Task: estimate the PBE result for CsYCdSe3 (Cmcm) (ε_biax = +2% in the (010) plane, all other strains zero).
Answer: energy relative to the unstrained cell 5.164 meV/atom and mean in-plane stress, positive in tension 1.308 GPa

Task: estimate the PBE result for Sc2InN3 (P-3m1) (ε_biax = +1.2% in the (0001) plane).
Answer: energy relative to the unstrained cell 4.222 meV/atom and mean in-plane stress, positive in tension 5.029 GPa

Task: estimate the CHGNet 0.3.0 (machine-learned potential) result for wurtzite CdS (ε_biax = +2.4% in the (11-20) plane, all other strains zero).
Answer: energy relative to the unstrained cell 9.878 meV/atom and mean in-plane stress, positive in tension 2.295 GPa

Task: estimate the MACE-MPA-0 (machine-learned potential) result for Ca3In2As4 (Pnnm) (ε_biax = +3% in the (010) plane, all other strains zero).
Answer: energy relative to the unstrained cell 14.06 meV/atom and mean in-plane stress, positive in tension 2.607 GPa